Formula; Space group; Case; measured; Functional; Remark; Result
pyrite-type cobalt phosphosulfide; -; -; CoPS (pyrite-type derivative, tetragonal): band gap 0.4 eV (298 K); HSE06; -; calculated band gap 2.1 eV
Sc₆MgC₂O₆; Fm3̄m; ion: Cu, by: interstitial, directions: 1; -; a search for hops corrected in HSE06 (with a learned potential, which alone relaxed some or all structures); -; migration barrier for interstitial Cu along the easiest path, by HSE06 4.63 eV
TcY₇Si₈O₂₈; P1; -; -; r2SCAN; the magnetic order is undecided; magnetic moment 0.1 μB per atom
NaTaB3; R-3m; -; -; r2SCAN; -; formation energy -0.4 eV per atom
strontium metatantalate (010) surface; Pbcn; -; -; r2SCAN; -; adsorption energy of NH3 on a metal or metalloid ion -1.27 eV
Ni₂LiSi; Fm3̄m; -; -; r2SCAN; -; volume 10 Å³ per atom
Zr₄Sc₁₁BaN₁₆; I4/mmm; -; -; r2SCAN; -; formation energy -1.9 eV per atom
Lu₂OF₄; P4₂/m; -; -; HSE06; -; calculated least direct gap 6.86 eV
HfTe; P4/nmm; -; -; r2SCAN+D3; -; formation energy -0.8 eV per atom
GaIn₃O₆; R3; -; -; HSE06; -; calculated band gap 3.0 eV
Ti₄S₅ (0001) surface; P6₃/mmc; -; -; r2SCAN+rVV10; -; work function 5.7 eV
CuThPO; P4/nmm; -; -; r2SCAN; -; "density 9.05 g/cm³; energy above competing phases -46 meV/atom; cohesive energy 6.19 eV/atom; states at Fermi level 0.03 per eV per atom"